Computed values

According to HSEsol+SOC, rhombohedral InAl₄SbAs₄ (R3m, no. 160) (ε_biax = +0.5% in the (11-20) plane) has an average volume per atom of 24.9 Å³ per atom.